Calculated properties

PBE run on GaAl5As6 (space group P3m1) finished: calculated band gap = 1.2 eV
PBE+D3(BJ) run on ordered AlSb0.5As0.5 (space group P3m1) finished: volume = 26 Å³/atom
PBEsol run on CsAlSe2 (space group Fd-3m) finished: shear modulus (Hill average) = 6.35 GPa, Young's modulus (Hill average) = 17.81 GPa, elastic constant C11 = 34.51 GPa, elastic constant C12 = 28.72 GPa, elastic constant C44 = 10.65 GPa
PW91 run on Ba3 O9 Ti2 Zr1 (space group Pmm2), P = 5 GPa finished: mean electron mass = 0.72 m_e
MS2 run on MgIn3 (space group P4/mmm), started as P4/mmm finished: density of states within about 0.2 eV of the Fermi level = 0.455 states/eV per atom
BLYP run on SnAs (space group R3m), on the lattice of BiAs (remark: doubtful: it relaxed to a cell whose proportions differ from the given one's by over 8%) finished: calculated band gap = 0.0 eV
PBE run on magnesite (MgCO3) (space group R-3c), +1% biaxial strain in the (0001) plane finished: static permittivity = 7; vs experiment: unstrained MgCO3 (R-3c): static permittivity = 8.1 (291 K, at 200 kHz)
PBEsol run on ordered Ta1.5Nb0.5O5 (space group Pmm2), +0.5% (001) biaxial strain finished: hole mass (harmonic mean over directions) = 1.787 m_e
r2SCAN run on Nb3Ru2Al7 (space group Fmmm), -1.5% biaxial strain in the (100) plane, other dimensions held finished: mean distance to the nearest neighbour = 2.690 Å, shortest distance from Al to its first shell of neighbours = 2.696 Å, longest distance from Al to its first shell of neighbours = 2.813 Å
vdW-DF-cx run on Mo2 Te8 Ti1 V1 (space group Pm), (001)-plane biaxial strain: -3.6%, cell clamped out of plane finished: density of states within about 0.4 eV of the Fermi level = 0.479 states/eV per atom
PBEsol run on ordered NbGe0.5Sn0.5 (space group P-6m2) finished: density = 6.159 g/cm³, mean distance to the nearest neighbour = 2.547 Å, lattice constant a = 4.311 Å, lattice constant c = 12.63 Å, mean distance from the Nb site to its 4 nearest neighbours = 2.587 Å
r2SCAN+rVV10 run on Se4 Sn1 Ti1 (space group P3m1), uniaxial [0001] strain of +2.25% finished: energy relative to the unstrained cell = 0.868 meV/atom, uniaxial stress, positive in tension = 0.602 GPa
PBEsol run on TaMoS4, sheet, on the lattice of TaMoSe4 finished: density of states within about 0.2 eV of the Fermi level = 0.382 states/eV per atom
rSCAN run on ordered Ta0.5Nb0.5MoP2 (space group Amm2), +3% (001) biaxial strain finished: density of states within about 0.2 eV of the Fermi level = 0.500 states/eV per atom
LDA run on O2 Pb1 Sn1 (space group Cmc21) (remark: doubtful: it includes the strain energy of another functional's geometry) finished: energy of formation = -1.3 eV/atom
vdW-DF2 run on Bi1 Ga1 O3 (space group P63/mmc) finished: hole mass (harmonic mean over directions) = 1.469 m_e, shear modulus (Hill average) = 36.88 GPa, Young's modulus (Hill average) = 100.1 GPa, elastic constant C11 = 138.7 GPa, elastic constant C12 = 94.41 GPa